Calculated properties

Compound; Symmetry; Theory; Result; measured
tetragonal Cu12AuGa3; P4/mmm; DFT (r2SCAN); "Re(ε) at 633 nm -14; imaginary part of the dielectric constant at a wavelength of 633 nm 7.5"; -
LaSc2Co9; R-3m; DFT (r2SCAN); "average net Bader charge per La atom 1.32 e; average net Bader charge per Sc atom 1.50 e; average net Bader charge per Co atom -0.48 e"; -
monoclinic TlHgVO5; C2/c; DFT (r2SCAN); cell volume per atom 14.8 Å³/atom; -
orthorhombic TiAgAl; Imma; DFT (r2SCAN); "aluminum electric field gradient (V_zz) -0.35 ×10²¹ V/m²; Al-site field-gradient asymmetry parameter 0.23; magnitude of the Al quadrupole coupling constant 1.25 MHz; highest NQR transition frequency for Al 0.370 MHz"; -
monoclinic RbBiZnO3; P21/m; r2SCAN+SOC; "spin splitting of the valence band 0.00 meV; valence-band spin-splitting coefficient α 0.00 eV Å; spin-splitting energy ΔE (CB) 0.00 meV; linear spin-splitting coefficient of the conduction band 0.00 eV Å"; -
tetragonal Mn2WAl; P4/mmm; DFT (r2SCAN); "absorptive part of the interband relative permittivity at 3 eV 18; absorptive part of the interband relative permittivity at 5 eV 10"; -
orthorhombic Ba2InAl; Amm2; DFT (r2SCAN); "intraband plasma frequency 1.50 eV; RMS Fermi velocity 1.91 ×10⁵ m/s; λ × ρ_0 45.6 ×10⁻¹⁶ Ω m²; lowest Drude plasma frequency 1.14 eV; max. plasma freq. 1.84 eV; product of bulk resistivity and mean free path (ρ_0λ) along the optimal axis 31.9 ×10⁻¹⁶ Ω m²"; -
monoclinic CsAg2BiS3; P21/c; r2SCAN shifted to the HSE06 gap+SOC; "computed blueshift of the absorption onset from the bandgap 0.35 eV; direct optical absorption onset E_onset at 10 μm⁻¹ 2.14 eV; direct absorption coefficient at 589 nm 9.2 per μm; theoretical maximum power conversion efficiency of a 0.5 μm thick solar cell from direct absorption 22.9 %"; -
cubic Ba2PbPuO6; Fm-3m; r2SCAN+U; formation energy from the elements -2.69 eV atom⁻¹; -
monoclinic Sb2OS2; C2/m; r2SCAN+rVV10; D_calc 4.90 g/cm3; density 4.69 g/cm³ (kermesite, calculated from X-ray cell)
hexagonal Y3Mg3PtAl2; P-62m; DFT (r2SCAN); cell volume per atom 22.9 Å³/atom; -
monoclinic Ag4Zn2F9; C2/c; DFT (r2SCAN); "minimum Zn–F interatomic distance 1.96 Å; minimum Ag–F interatomic distance 2.23 Å"; -
monoclinic Y2WO4(TeO3)2; C2/c; DFT (r2SCAN); "tellurium 5p occupation number per atom 1.9; tellurium 5p band centre (filled states only, valence band top at zero) -4.25 eV; oxygen 2p occupation number per atom 4.9; oxygen 2p band centre (filled states only, valence band top at zero) -2.69 eV"; -
trigonal LaZn2P2; P-3m1; DFT (r2SCAN); "intraband plasma frequency 4.00 eV; RMS Fermi velocity 5.73 ×10⁵ m/s; λ × ρ_0 18.1 ×10⁻¹⁶ Ω m²; lowest Drude plasma frequency 1.56 eV; max. plasma freq. 4.77 eV; product of bulk resistivity and mean free path (ρ_0λ) along the optimal axis 12.9 ×10⁻¹⁶ Ω m²"; -
monoclinic Zn3OF4; Cc; r2SCAN shifted to the HSE06 gap; "long-wavelength index of refraction 1.62; electronic dielectric constant 2.64; index of refraction at 589 nm 1.64; long-wavelength Δn 0.038; Δn(589 nm) 0.038; Abbe coefficient 43"; -
Ta6SnSb; Pm-3; DFT (r2SCAN); "reflectivity for light of wavelength 450 nm 52 %; reflectivity for light of wavelength 550 nm 52 %; reflectivity for light of wavelength 633 nm 56 %; reflectivity for light of wavelength 650 nm 57 %"; -